First-principles data

## Fe1 Si1 Ta1 (space group Pnma), Ti-for-Ta substitution (Ti_Ta), on 1 of 8 sublattice sites
DFT (PBEsol) results
density of states within about 0.4 eV of the Fermi energy: 0.731 states/eV per atom